orthorhombic VHfSiGe (Pmm2, no. 25), P = 10 GPa / PBEsol (remark: doubtful) / unit-cell parameter b: 7.227 Å
orthorhombic Sn8CuAu (C222, no. 21) / PBE / unit-cell parameter b: 11.72 Å
monoclinic PbSiCSn (Cm, no. 8), P = 1 GPa / PBEsol / unit-cell parameter b: 3.210 Å / mean nearest-neighbour (NN) spacing: 2.257 Å / minimum first-shell distance around C: 1.859 Å / first-shell C bond distance (max.): 1.891 Å
monoclinic InCuF4 (C2/m, no. 12) / PBEsol (remark: doubtful) / unit-cell parameter b: 7.323 Å
orthorhombic AlB3N4 (Pmm2, no. 25) / PBE+D3(BJ) (remark: doubtful) / unit-cell parameter b: 6.383 Å
orthorhombic Cd3CTe (Pmmm, no. 47) / PBE (remark: doubtful) / unit-cell parameter b: 4.359 Å
orthorhombic CuPdLi (Imma, no. 74) / PBE (remark: doubtful) / unit-cell parameter b: 5.364 Å
baddeleyite-type TiO2, ε_biax = +3% in the (100) plane / PBEsol / unit-cell parameter b: 5.012 Å / unit-cell parameter c: 5.155 Å / ρ_calc: 4.401 g/cc / mean nearest-neighbour (NN) spacing: 1.903 Å / minimum first-shell distance around Ti: 1.872 Å [experimental value: unstrained TiO2 (akaogiite, P21/c): density = 4.72 g/cm³]
orthorhombic SnAu2Ag (Pmm2, no. 25) / r2SCAN (remark: doubtful: the k-mesh, or the interpolation on it, may be too coarse) / unit-cell parameter b: 5.895 Å / minimum first-shell distance around Ag: 2.926 Å
MoS3, freestanding sheet / PBE (remark: doubtful) / unit-cell parameter b: 6.863 Å
NaLiO8Cl2 (Amm2) / PBE / unit-cell parameter b: 6.810 Å / ρ_calc: 2.309 g/cc / mean nearest-neighbour (NN) spacing: 1.595 Å / minimum first-shell distance around Li: 2.213 Å
orthorhombic MoHfAg2F12 (Cmmm, no. 65), P = 1.5 GPa / rev-vdW-DF2 (remark: doubtful) / unit-cell parameter b: 7.000 Å / unit-cell parameter c: 9.277 Å / ρ_calc: 5.123 g/cc / volumetric change: -7.747 %
Sn2Ge2SeTe3 (Pm), +0.5% biaxial strain in the (001) plane / r2SCAN+rVV10 / unit-cell parameter b: 4.215 Å / unit-cell parameter c: 11.84 Å / ρ_calc: 5.967 g/cc / mean nearest-neighbour (NN) spacing: 2.726 Å / minimum first-shell distance around Se: 2.512 Å / first-shell Se bond distance (max.): 2.798 Å
orthorhombic AuNaCl2 (Amm2, no. 38), P = 1 GPa / PBEsol / unit-cell parameter b: 3.593 Å / ρ_calc: 5.829 g/cc / mean nearest-neighbour (NN) spacing: 2.639 Å / minimum first-shell distance around Na: 2.704 Å / volumetric change: -3.434 %
monoclinic TaScCl8 (P2, no. 3), ε_biax = +1% in the (001) plane / PBE+D3(BJ) (remark: doubtful) / unit-cell parameter b: 7.366 Å / unit-cell parameter c: 6.238 Å
InCu3O2 (P2), +2.4% uniaxial strain along [100] / PBE / unit-cell parameter b: 4.350 Å / unit-cell parameter c: 9.565 Å / ρ_calc: 5.781 g/cc / mean nearest-neighbour (NN) spacing: 1.942 Å / mean transverse strain ε_trans: -1.209 %